First-principles data

With DFT-PBEsol, we obtain for a (10-10)-oriented V2 W7 surface (P-3m1, #164) (thickness t = 3.8 Å) a surface energy of 3.6 J m-2.
Calculations on a (101)-oriented Cu1 Ge2 Hf1 surface (P4/nmm, #129) (thickness t = 6.9 Å) with DFT-PBEsol yield a surface energy of 1.8 J m-2.
With PET-MAD-S 1.6 (machine-learned potential), we obtain for a (110)-oriented Al1 Ga2 Ir3 surface (P4/mmm, #123) (thickness t = 8.5 Å) a surface energy of 1.7 J m-2.
Calculations on a (100)-oriented Pd1 Se6 Zr2 surface (C2/m, #12) (thickness t = 9.9 Å) with BEEF-vdW (remark: doubtful: it includes the strain energy of another functional's geometry) yield a surface energy of 0.5 J m-2.
With hybrid DFT (HSE06), we obtain for a (001)-oriented B1 Ba1 Pd4 surface (Pnma, #62) (thickness t = 6.0 Å) (remark: doubtful: it includes the strain energy of another functional's geometry) a surface energy of 0.8 J m-2.
With DFT (r2SCAN), we obtain for a (100)-oriented As1 Ca1 H1 Mn1 surface (P4/nmm, #129) (thickness t = 5.7 Å) (remark: doubtful) a surface energy of 1.0 J m-2.
With WC, we obtain for the (110) surface of CrMn2Si (P4/mmm) (5.9 Å film) (remark: doubtful: it includes the strain energy of another functional's geometry) a surface energy of 2.6 J m-2.
Calculations on a (100)-oriented Cd3 Hg2 S3 Se2 surface (C2, #5) (thickness t = 9.4 Å) with HSEsol (remark: doubtful: it includes the strain energy of another functional's geometry) yield a surface energy of 0.6 J m-2.